Simulation summary

Compound  Symmetry  System  Theory  Remark  Result
orthorhombic In2Te2S  Imm2  -  r2SCAN and r2SCAN+rVV10  -  refractive indices for light polarised (along a) 2.821; refractive indices for light polarised (along b) 2.880; refractive indices for light polarised (along c) 2.665
monoclinic calcium vanadium fluoride (CaVF5)  C2/c  -  r2SCAN+U and HSE06  -  strongest infrared line 545 cm-1; strongest infrared line's intensity 772 km/mol; total infrared intensity 2471 km/mol; highest polar longitudinal frequency 706 cm-1
NaCa2Si3O8(OH)  P-1  electrons  r2SCAN + SOC  -  Seebeck coefficient at 900 K (doping 1e+18 per cm³) -542 μV/K; Seebeck coefficient at 900 K (doping 1e+19 per cm³) -346 μV/K; Seebeck coefficient at 900 K (doping 1e+20 per cm³) -163 μV/K
tetragonal YBiOS2  P4/nmm  T/K = 600  r2SCAN+rVV10  -  lattice thermal conductivity (a) 3.2 W/(m K); lattice thermal conductivity (b) 3.2 W/(m K); lattice thermal conductivity (c) 0.84 W/(m K)
trigonal InGeO3  P-31m  T/K = 600  r2SCAN meta-GGA  -  frequency below which heat is carried (50%) 49 cm-1; frequency below which heat is carried (90%) 138 cm-1
Mn5B6  Cmmm  -  r2SCAN meta-GGA  -  percent change of axes for 1 percent of volume (a) 0.26; percent change of axes for 1 percent of volume (b) 0.32; percent change of axes for 1 percent of volume (c) 0.43
Y(CN2)F  P21/m  electrons  r2SCAN + SOC  -  Seebeck coefficient at 300 K (doping 1e+18 per cm³) -543 μV/K; Seebeck coefficient at 300 K (doping 1e+19 per cm³) -346 μV/K; Seebeck coefficient at 300 K (doping 1e+20 per cm³) -159 μV/K; Seebeck coefficient at 300 K (doping 1e+21 per cm³) -39 μV/K
hexagonal SrTiSi3O9  P-6c2  -  r2SCAN meta-GGA  -  electronic permittivity 3.09; ionic permittivity 7.46; refractive index 1.76; birefringence 0.065; reflectance below the gap 0.076; electronic polarisability 17.7 Å³ per formula unit
orthorhombic strontium tin sulfide (SrSnS3)  Pnma  T/K = 300  r2SCAN meta-GGA  -  cubic forces at classical thermal displacements percent of harmonic 18; four phonon percent of heat carrying phonons scattering 6; tunnelling percent of conductivity 9
M-DyTaO4  -  T/K = 600  r2SCAN meta-GGA  -  cubic forces at classical thermal displacements percent of harmonic 20; four phonon percent of heat carrying phonons scattering 10; tunnelling percent of conductivity 18
orthorhombic scandium aluminum selenide (ScAlSe3)  Ama2  -  r2SCAN and r2SCAN+rVV10  -  electronic permittivity 5.92; ionic permittivity 4.34; refractive index 2.43; birefringence 0.428; reflectance below the gap 0.174; electronic polarisability 19.6 Å³ per formula unit
Ba2SnSbP  P21/m  -  r2SCAN + SOC  The undoped crystal's own electrons and holes change the coefficient by 10 μV/K or more up to 10¹⁹ per cm³ at 300 K, up to 10²⁰ at 600 K and up to 10²⁰ at 900 K, and the second set's often at heavier doping and lower temperature too. Those values, of which some even have their sign reversed, hang on the gap, and on giving electrons and holes the same relaxation time. r2SCAN usually makes a gap too narrow. HSE06 gives these bands a gap of 0.23 eV  undoped conductivity over relaxation time (best conducting, 300 K) 0.69 ×10¹⁸ per Ω m s; undoped conductivity over relaxation time (best conducting, 600 K) 3.8 ×10¹⁸ per Ω m s; undoped conductivity over relaxation time (best conducting, 900 K) 8.4 ×10¹⁸ per Ω m s; undoped conductivity over relaxation time (second, 300 K) 0.26 ×10¹⁸ per Ω m s; undoped conductivity over relaxation time (second, 600 K) 1.4 ×10¹⁸ per Ω m s; undoped conductivity over relaxation time (second, 900 K) 2.9 ×10¹⁸ per Ω m s